Calculated properties

| crystal | case | theory | remark | result |
|---|---|---|---|---|
| clean (0001) facet of Ru | reaction [C4H9S]* + SiH2(NEt2)2 → NEt2* + [C4H9S]SiH2(NEt2) (SiH2(NEt2)2 = bis(diethylamino)silane) at a full inhibitor layer of butanethiol (bound by BuSH → C4H9S* + ½ H2; 5.7 per nm²), less one molecule per cell,, in-plane cell area 1.57 nm², pressure of the gas 10 Pa | transition-state theory on optB88-vdW//r²SCAN+rVV10 | not checked against measurements; from a constrained structure, not a true saddle; the final products' energy is unknown; with estimated vibrations | base-10 logarithm of the per-site net rate in s⁻¹ at 150 °C, assuming no competing reactions -38.8; base-10 logarithm of the per-site net rate in s⁻¹ at 250 °C, assuming no competing reactions -32.1; base-10 logarithm of the per-site net rate in s⁻¹ at 350 °C, assuming no competing reactions -27.5 |
| clean (110) facet of Mo | reaction Mo(CO)6 → Mo(CO)5* + CO* at a full inhibitor layer of C6H6 (bound by C6H6 → C6H5* + ½ H2; 2.6 per nm²), in-plane cell area 1.54 nm², pressure of the gas 10 Pa | transition-state theory on rev-vdW-DF2//r²SCAN+rVV10 | not checked against measurements; from a constrained structure, not a true saddle; the inhibitors move aside, over an unknown barrier; the rate leaves out the wait in a deeper state, so may be far too fast; the top is only an upper limit; the top may be a constrained point on the way into the layer; with estimated vibrations | base-10 logarithm of the per-site net rate in s⁻¹ at 150 °C, assuming no competing reactions -7.3; base-10 logarithm of the per-site net rate in s⁻¹ at 250 °C, assuming no competing reactions -6.5; base-10 logarithm of the per-site net rate in s⁻¹ at 350 °C, assuming no competing reactions -6.0 |
| OCH3-functionalized α-cristobalite SiO2(101) (4.9 groups nm⁻²) | reaction C-H* + RuO4 → C-(RuO4·H)*, in-plane cell area 1.63 nm², pressure of the gas 10 Pa | transition-state theory on r²SCAN+rVV10 | this method missed its lab check on sticking probabilities | base-10 logarithm of the per-site net rate in s⁻¹ at 150 °C, assuming no competing reactions -5.0; base-10 logarithm of the per-site net rate in s⁻¹ at 250 °C, assuming no competing reactions -4.1; base-10 logarithm of the per-site net rate in s⁻¹ at 350 °C, assuming no competing reactions -3.5; base-10 logarithm of the per-site net rate in s⁻¹ at 450 °C, assuming no competing reactions -3.1 |
| bare c-TaN(100) (distorted) | reaction Ru(dmbd)(CO)3 → C9H9O3Ru* + H* (by C-H scission, on the surface's metal atoms; Ru(dmbd)(CO)3 = tricarbonyl(2,3-dimethylbutadiene)ruthenium), in-plane cell area 1.54 nm², pressure of the gas 10 Pa | transition-state theory on optB88-vdW//r²SCAN+rVV10 | r2SCAN+rVV10 missed its lab check on sticking probabilities; a structure isn't fully relaxed; assumes that the H is carried off; includes a rearrangement of the surface; its electronic state is in doubt; other bonds change too; the adsorbed molecule has a nearly broken bond; the ideal slab's distortion is peculiar to this cell; with estimated vibrations | base-10 logarithm of the per-site net rate in s⁻¹ at 150 °C, assuming no competing reactions 1.6; base-10 logarithm of the per-site net rate in s⁻¹ at 250 °C, assuming no competing reactions 3.7; base-10 logarithm of the per-site net rate in s⁻¹ at 350 °C, assuming no competing reactions 4.1; base-10 logarithm of the per-site net rate in s⁻¹ at 450 °C, assuming no competing reactions 4.1 |
| a-Al2O3 slab with 7.2 surface OH per nm² | reaction MoCl5 → MoCl4* + Cl* at a full inhibitor layer of FC6H4NH2 (bound by FC6H4NH2 + OH* → C6H5NF* + H2O; 3.6 per nm²), in-plane cell area 1.11 nm², pressure of the gas 10 Pa | transition-state theory on HSE06-D3(BJ)//r²SCAN+rVV10 | not checked against measurements; an unconfirmed saddle; its electronic state is in doubt; one patch of a glass that a learned potential made; the adsorbed precursor is ionized, so this holds only at about one per cell; the product can fall back, so it assumes a further step that takes 1 s; the slab has a lower form; with estimated vibrations | base-10 logarithm of the per-site net rate in s⁻¹ at 250 °C, assuming no competing reactions -11.3; base-10 logarithm of the per-site net rate in s⁻¹ at 400 °C, assuming no competing reactions -11.8; base-10 logarithm of the per-site net rate in s⁻¹ at 550 °C, assuming no competing reactions -12.1 |
| OH-terminated a-MoO3 (4.1 OH/nm²) as a model for molybdenum native oxide | reaction Hf(MeCp)2Me2 → HfC13H17* + CH3* (Hf(MeCp)2Me2 = dimethylbis(methylcyclopentadienyl)hafnium), in-plane cell area 1.46 nm², pressure of the gas 10 Pa | transition-state theory on optB88-vdW//r²SCAN+rVV10 | r2SCAN+rVV10 missed its lab check on sticking probabilities; a higher saddle may lie on the way; a spin crossing wasn't calculated; its electronic state is in doubt; one patch of a glass that a learned potential made; the path was followed in a higher electronic state; the product isn't quite the equation's; with estimated vibrations | base-10 logarithm of the per-site net rate in s⁻¹ at 150 °C, assuming no competing reactions 1.3; base-10 logarithm of the per-site net rate in s⁻¹ at 250 °C, assuming no competing reactions 0.8; base-10 logarithm of the per-site net rate in s⁻¹ at 350 °C, assuming no competing reactions 0.4; base-10 logarithm of the per-site net rate in s⁻¹ at 450 °C, assuming no competing reactions -0.1 |
| β-Si3N4(0001) with 6.0 OH and 6.0 NH per nm², carrying the product of O-H* + Ru(PhEt)(Et-chd) → O-Ru(PhEt)(Et-chd·H)* | reaction Ru(PhEt)(Et-chd·H)* + H2 → RuH(PhEt)* + Et-chd·H2, in-plane cell area 1.50 nm², pressure of the gas 10 Pa | transition-state theory on ωB97M-V//r²SCAN+rVV10 | not checked against measurements; a lower path may exist; the slab has a lower form | base-10 logarithm of the per-site net rate in s⁻¹ at 150 °C, assuming no competing reactions -7.7; base-10 logarithm of the per-site net rate in s⁻¹ at 250 °C, assuming no competing reactions -5.6; base-10 logarithm of the per-site net rate in s⁻¹ at 350 °C, assuming no competing reactions -4.3; base-10 logarithm of the per-site net rate in s⁻¹ at 450 °C, assuming no competing reactions -3.3 |
| a-HfO2 slab with 6.7 surface OH per nm² | reaction O-[C6H15Si]* + Hf(NMe2)4 → O-Hf(NMe2)3* + [C6H15Si]NMe2 (Hf(NMe2)4 = tetrakis(dimethylamido)hafnium) at a full inhibitor layer of butyl(dimethylamino)dimethylsilane (bound by SiMe2(nBu)(NMe2) + H* → SiC6H15* + C2H7N; 2.5 per nm²), less one molecule per cell,, in-plane cell area 1.19 nm², pressure of the gas 10 Pa | transition-state theory on optB88-vdW//r²SCAN+rVV10 | not checked against measurements; from a constrained structure, not a true saddle; one patch of a glass that a learned potential made; other bonds change too; with estimated vibrations | base-10 logarithm of the per-site net rate in s⁻¹ at 150 °C, assuming no competing reactions -20.2; base-10 logarithm of the per-site net rate in s⁻¹ at 250 °C, assuming no competing reactions -17.6; base-10 logarithm of the per-site net rate in s⁻¹ at 350 °C, assuming no competing reactions -15.9 |
| bare Cu(111) | reaction Ru(tmm)(CO)3 → Ru(tmm)(CO)2* + CO* (Ru(tmm)(CO)3 = tricarbonyl(trimethylenemethane)ruthenium) at a full inhibitor layer of 1,3-dimethylimidazol-2-ylidene (bound by IMe → C5H7N2* + ½ H2; 3.4 per nm²), 1.48 nm² cell, gas at 10 Pa | transition-state theory on optB88-vdW//r²SCAN+rVV10 | not checked against measurements; an unconfirmed saddle; with estimated vibrations | base-10 logarithm of the per-site net rate in s⁻¹ at 150 °C, assuming no competing reactions -13.9 |
| W(110), with half a layer of O in threefold hollows (2×1) | reaction [C2H6N]* + HfCl4 → Cl* + [C2H6N]HfCl3* at a full inhibitor layer of (dimethylamino)trimethylsilane (bound by SiMe3(NMe2) → SiC3H9* + C2H6N*; 1.2 per nm²), 1.70 nm² cell, gas at 10 Pa | transition-state theory on r²SCAN+rVV10 | not checked against measurements; a higher saddle may lie on the way; an unconfirmed saddle; other bonds change too; the product can fall back, so it assumes a further step that takes 1 s; with estimated vibrations | base-10 logarithm of the per-site net rate in s⁻¹ at 150 °C, assuming no competing reactions -1.6; base-10 logarithm of the per-site net rate in s⁻¹ at 250 °C, assuming no competing reactions 1.0; base-10 logarithm of the per-site net rate in s⁻¹ at 350 °C, assuming no competing reactions 1.1 |
| TiN(111), with a full layer of O in the places of the next N, and H on one O in three, carrying the product of Ru(chd)(CO)3 → Ru(chd)(CO)2* + CO | reaction Ru(chd)(CO)2* + H2 → RuH(CO)2(chd·H)* (and then RuC8H10O2 leaves to the gas), in-plane cell area 0.93 nm², pressure of the gas 10 Pa | transition-state theory on rev-vdW-DF2//r²SCAN+rVV10 | not checked against measurements; a higher saddle may lie on the way; an unconfirmed saddle; an upper limit; from a constrained structure, not a true saddle | base-10 logarithm of the per-site net rate in s⁻¹ at 150 °C, assuming no competing reactions -1.6; base-10 logarithm of the per-site net rate in s⁻¹ at 250 °C, assuming no competing reactions -0.5; base-10 logarithm of the per-site net rate in s⁻¹ at 350 °C, assuming no competing reactions 0.2; base-10 logarithm of the per-site net rate in s⁻¹ at 450 °C, assuming no competing reactions 0.7 |
| disordered RuO2 adlayer on Ru(0001) with surface OH coverage of 3.8 per nm² (model of native RuOx on Ru) | reaction O-H* + Hf(NMe2)4 → O-Hf(NMe2)3* + HNMe2 (Hf(NMe2)4 = tetrakis(dimethylamido)hafnium) at a full inhibitor layer of butanethiol (bound by BuSH + OH* → C4H9S* + H2O; 3.8 per nm²), less one molecule per cell,, in-plane cell area 1.57 nm², pressure of the gas 10 Pa | transition-state theory on rev-vdW-DF2//r²SCAN+rVV10 | not checked against measurements; an unconfirmed saddle; its electronic state is in doubt; one patch of a glass that a learned potential made; the reference layer relaxed to a lower form; the separated products may be too high; with estimated vibrations | base-10 logarithm of the per-site net rate in s⁻¹ at 150 °C, assuming no competing reactions -9.8; base-10 logarithm of the per-site net rate in s⁻¹ at 250 °C, assuming no competing reactions -8.9; base-10 logarithm of the per-site net rate in s⁻¹ at 350 °C, assuming no competing reactions -8.3 |